- amorphous Si2N2O, reaction Si-O + HBr → Si-Br + H-O of one molecule with one Si-O bond, at one 1.62 Å bond picked for a low transition state, with the attacked Si bonded to 2 O and 2 N, and the leaving O to 2 Si at an angle of 120° to the bond: r2SCAN+rVV10 (remark: this method missed its lab check on reaction energies; a learned potential made the glass; the attacked bond doesn't fully break) change in Gibbs free energy on reaction at 1 bar per gaseous species and 25 °C 1.19 eV, change in Gibbs free energy on reaction at 1 bar per gaseous species and 400 °C 1.80 eV, change in Gibbs free energy on reaction at 1 bar per gaseous species and 900 °C 2.59 eV
- amorphous SiBCN with 8% H (modelled as Si28B24N54C8H10), reaction B-C + H2O → B-OH + H-C of one molecule with one B-C bond, at one 1.61 Å bond picked as typical, with the attacked B bonded to 2 N and 1 C, and the leaving C to 1 B and 3 Si at angles of 102°, 110° and 132° to the bond: r2SCAN+rVV10 (remark: this method missed its lab check on reaction energies; the glass is a bond-switching model; this glass's gap and easiest reactions may be those of defects) change in Gibbs free energy on reaction at 1 bar per gaseous species and 25 °C -0.45 eV, change in Gibbs free energy on reaction at 1 bar per gaseous species and 400 °C 0.20 eV, change in Gibbs free energy on reaction at 1 bar per gaseous species and 900 °C 1.03 eV
- vitreous Al2SiO5, reaction Si-O + HF → Si-F + H-O of one molecule with one Si-O bond, one typical bond, r(Si–O) = 1.7 Å, CN(attacked Si) = 4 O, CN(leaving O) = 2 Si + 1 Al, θ at O = 92°, 139° relative to the bond: r2SCAN+rVV10 (remark: this method missed its lab check on reaction energies; a learned potential made the glass; other bonds change too; the search is unsure in glasses with a metal; includes a lasting rearrangement of the glass) change in Gibbs free energy on reaction at 1 bar per gaseous species and 25 °C 0.37 eV, change in Gibbs free energy on reaction at 1 bar per gaseous species and 400 °C 0.96 eV, change in Gibbs free energy on reaction at 1 bar per gaseous species and 900 °C 1.72 eV
- P2O5-SiO2 glass with an atomic ratio Si:P of 8:1 (model composition Si32P4O74), reaction Si-O + H2O → Si-OH + H-O of one molecule with one Si-O bond, attack on Si bonded to 4 O, cleaving one typical 1.62 Å bond to O that bridges 2 Si at 137°: r2SCAN+rVV10 (remark: this method missed its lab check on reaction energies; the glass is a bond-switching model; includes a lasting rearrangement of the glass) change in Gibbs free energy on reaction at 1 bar per gaseous species and 25 °C 0.67 eV, change in Gibbs free energy on reaction at 1 bar per gaseous species and 400 °C 1.32 eV, change in Gibbs free energy on reaction at 1 bar per gaseous species and 900 °C 2.16 eV
- amorphous SiOCN with 11% H (modelled as Si40O40N18C10H14), reaction Si-O + HF → Si-F + H-O of one molecule with one Si-O bond, at one 1.66 Å bond picked as typical, with the attacked Si bonded to 2 O, 1 N and 1 C, and the leaving O to 2 Si at an angle of 120° to the bond: r2SCAN+rVV10 (remark: this method missed its lab check on reaction energies; the glass is a bond-switching model; the attacked bond doesn't fully break) change in Gibbs free energy on reaction at 1 bar per gaseous species and 25 °C 0.87 eV, change in Gibbs free energy on reaction at 1 bar per gaseous species and 400 °C 1.44 eV, change in Gibbs free energy on reaction at 1 bar per gaseous species and 900 °C 2.18 eV
- vitreous InGaZnO4, reaction Zn-O + H2O → Zn-OH + H-O of one molecule with one Zn-O bond, attack at the Zn of one ZnO4 unit, on a typical 1.89 Å bond whose leaving O is linked to 2 Ga and 1 Zn at 114° and 128° to it: r2SCAN+rVV10 (remark: this method missed its lab check on reaction energies; a learned potential made the glass; other bonds change too; the search is unsure in glasses with a metal; the attacked bond doesn't fully break) change in Gibbs free energy on reaction at 1 bar per gaseous species and 25 °C 0.50 eV, change in Gibbs free energy on reaction at 1 bar per gaseous species and 400 °C 1.14 eV, change in Gibbs free energy on reaction at 1 bar per gaseous species and 900 °C 1.97 eV
- carbon-bridged OSG (SiCOH) with bridging CH2:O = 1:3 (model Si32C16O48H32), reaction Si-C + H2O → Si-OH + H-C of one molecule with one Si-C bond, at one 1.87 Å Si–C linkage selected for a low-energy final state, target Si bonded to 2 O and 2 C, leaving C to 2 H and 2 Si, with Si–C–X angles of 107°, 111° and 116°: r2SCAN+rVV10 (remark: this method missed its lab check on reaction energies; the glass is a bond-switching model) change in Gibbs free energy on reaction at 1 bar per gaseous species and 25 °C -0.67 eV, change in Gibbs free energy on reaction at 1 bar per gaseous species and 400 °C -0.08 eV, change in Gibbs free energy on reaction at 1 bar per gaseous species and 900 °C 0.67 eV
- organosilicate glass (SiCOH) with two methyl groups to three Si (modelled as Si27C18O45H54), reaction Si-O + HBr → Si-Br + H-O of one molecule with one Si-O bond, at one 1.63 Å bond picked for a low transition state, with the attacked Si bonded to 3 O and 1 C, and the leaving O to 2 Si at an angle of 140° to the bond: r2SCAN+rVV10 (remark: this method missed its lab check on reaction energies; the glass is a bond-switching model) change in Gibbs free energy on reaction at 1 bar per gaseous species and 25 °C 0.40 eV, change in Gibbs free energy on reaction at 1 bar per gaseous species and 400 °C 0.94 eV, change in Gibbs free energy on reaction at 1 bar per gaseous species and 900 °C 1.62 eV
- amorphous SiCN:H dielectric whose H atomic fraction is 39% (represented by Si36N22C28H54), reaction Si-CH3 + HF → Si-F + CH4 of one molecule with one Si-CH3 bond, attack on Si bonded to 2 N and 2 C, cleaving one 1.87 Å bond to C that carries 3 H and 1 Si, at 110°, 111° and 113° to that bond, site chosen for low TS energy: r2SCAN+rVV10 (remark: this method missed its lab check on reaction energies; the glass is a bond-switching model) change in Gibbs free energy for reaction plus byproduct release to the gas at 1 bar per gaseous species and 25 °C -1.59 eV, change in Gibbs free energy for reaction plus byproduct release to the gas at 1 bar per gaseous species and 400 °C -1.55 eV, change in Gibbs free energy for reaction plus byproduct release to the gas at 1 bar per gaseous species and 900 °C -1.45 eV
- silicon-rich amorphous SiN:H containing 13 at.% hydrogen (modeled as Si52N56H16), reaction Si-N + H2O → Si-OH + H-N of one molecule with one Si-N bond, attack at the Si of one SiN4 unit, 1.71 Å bond taken as typical, leaving N shared by 3 Si at 105° and 117° to this bond: r2SCAN+rVV10 (remark: this method missed its lab check on reaction energies; the glass is a bond-switching model; other bonds change too; the attacked bond doesn't fully break) change in Gibbs free energy on reaction at 1 bar per gaseous species and 25 °C 0.83 eV, change in Gibbs free energy on reaction at 1 bar per gaseous species and 400 °C 1.49 eV, change in Gibbs free energy on reaction at 1 bar per gaseous species and 900 °C 2.34 eV
- amorphous fluorinated silicon oxide (SiOF) with 7 at.% fluorine (simulation cell Si36F8O68), reaction Si-O + HF → Si-F + H-O of one molecule with one Si-O bond, for one 1.63 Å Si–O bond chosen for its low-energy transition state, attacked Si coordinated by 4 O, leaving O by 2 Si, Si–O–Si angle 132°: r2SCAN+rVV10 (remark: this method missed its lab check on reaction energies; the glass is a bond-switching model) change in Gibbs free energy on reaction at 1 bar per gaseous species and 25 °C 0.58 eV, change in Gibbs free energy on reaction at 1 bar per gaseous species and 400 °C 1.13 eV, change in Gibbs free energy on reaction at 1 bar per gaseous species and 900 °C 1.84 eV
- bond-switch-generated a-SiO2 of normal density, reaction Si-O + H2O → Si-OH + H-O of one molecule with one Si-O bond, for one 1.63 Å Si–O bond chosen for its low-energy transition state, attacked Si coordinated by 4 O, leaving O by 2 Si, Si–O–Si angle 130°: r2SCAN+rVV10 (remark: this method missed its lab check on reaction energies; the glass is a bond-switching model) change in Gibbs free energy on reaction at 1 bar per gaseous species and 25 °C 0.09 eV, change in Gibbs free energy on reaction at 1 bar per gaseous species and 400 °C 0.70 eV, change in Gibbs free energy on reaction at 1 bar per gaseous species and 900 °C 1.48 eV
- amorphous SiO2 with one OH group to six Si (modelled as Si36O75H6), reaction Si-OH + HF → Si-F + H2O of one molecule with one Si-OH bond, at one 1.61 Å bond picked as typical, with the attacked Si bonded to 4 O, and the leaving O to 1 H and 1 Si at an angle of 119° to the bond: r2SCAN+rVV10 (remark: this method missed its lab check on reaction energies; the glass is a bond-switching model) change in Gibbs free energy for reaction plus byproduct release to the gas at 1 bar per gaseous species and 25 °C -0.31 eV, change in Gibbs free energy for reaction plus byproduct release to the gas at 1 bar per gaseous species and 400 °C -0.35 eV, change in Gibbs free energy for reaction plus byproduct release to the gas at 1 bar per gaseous species and 900 °C -0.38 eV
- amorphous SiN:H containing 20 at.% hydrogen (modeled as Si44N62H26), reaction Si-H + H2 → Si-H + H2 of one molecule with one Si-H bond, attack at Si bearing 1 H and 3 N, leaving H attached to 1 Si, one 1.47 Å bond chosen as representative: r2SCAN+rVV10 (remark: this method missed its lab check on reaction energies; the glass is a bond-switching model; an exchange, so it measures only a rearrangement of the glass) change in Gibbs free energy for reaction plus byproduct release to the gas at 1 bar per gaseous species and 25 °C 0.00 eV, change in Gibbs free energy for reaction plus byproduct release to the gas at 1 bar per gaseous species and 400 °C 0.00 eV, change in Gibbs free energy for reaction plus byproduct release to the gas at 1 bar per gaseous species and 900 °C 0.00 eV
- amorphous silicon oxycarbide with 9% C and no H (modelled as Si42C10O64), reaction Si-C + NH3 → Si-NH2 + H-C of one molecule with one Si-C bond, at one 1.89 Å bond picked as typical, with the attacked Si bonded to 3 O and 1 C, and the leaving C to 4 Si at angles of 107°, 114° and 117° to the bond: r2SCAN+rVV10 (remark: this method missed its lab check on reaction energies; the glass is a bond-switching model) change in Gibbs free energy on reaction at 1 bar per gaseous species and 25 °C 2.23 eV, change in Gibbs free energy on reaction at 1 bar per gaseous species and 400 °C 2.88 eV, change in Gibbs free energy on reaction at 1 bar per gaseous species and 900 °C 3.70 eV
- amorphous SiCN:H dielectric whose H atomic fraction is 21% (represented by Si46N32C26H28), reaction Si-C + H2O → Si-OH + H-C of one molecule with one Si-C bond, local environment of one typical 2.08 Å bond: 1 H, 1 N and 2 C around the attacked Si, 1 H and 3 Si around the departing C, with angles of 93°, 120° and 138° to the bond at the latter: r2SCAN+rVV10 (remark: this method missed its lab check on reaction energies; the glass is a bond-switching model; other bonds change too; this glass's gap and easiest reactions may be those of defects) change in Gibbs free energy on reaction at 1 bar per gaseous species and 25 °C -0.50 eV, change in Gibbs free energy on reaction at 1 bar per gaseous species and 400 °C 0.16 eV, change in Gibbs free energy on reaction at 1 bar per gaseous species and 900 °C 1.02 eV
- amorphous SiC:H with a hydrogen content of 42 at.% (simulation cell Si40C44H60), reaction Si-Si + HF → Si-F + H-Si of one molecule with one Si-Si bond, one bond selected for low TS energy, r = 2.4 Å, CN(attacked Si) = 3 C + 1 Si, CN(leaving Si) = 3 C + 1 Si, angles to the bond at the leaving atom 96°, 101° and 118°: r2SCAN+rVV10 (remark: this method missed its lab check on reaction energies; the glass is a bond-switching model) change in Gibbs free energy on reaction at 1 bar per gaseous species and 25 °C -0.45 eV, change in Gibbs free energy on reaction at 1 bar per gaseous species and 400 °C 0.15 eV, change in Gibbs free energy on reaction at 1 bar per gaseous species and 900 °C 0.93 eV
- organosilicate glass (SiCOH) with one methyl group to three Si (modelled as Si30C10O55H30), reaction Si-CH3 + HF → Si-F + CH4 of one molecule with one Si-CH3 bond, at one 1.83 Å bond picked as typical, with the attacked Si bonded to 3 O and 1 C, and the leaving C to 3 H and 1 Si at angles of 110°, 111° and 112° to the bond: r2SCAN+rVV10 (remark: this method missed its lab check on reaction energies; the glass is a bond-switching model) change in Gibbs free energy for reaction plus byproduct release to the gas at 1 bar per gaseous species and 25 °C -1.49 eV, change in Gibbs free energy for reaction plus byproduct release to the gas at 1 bar per gaseous species and 400 °C -1.43 eV, change in Gibbs free energy for reaction plus byproduct release to the gas at 1 bar per gaseous species and 900 °C -1.32 eV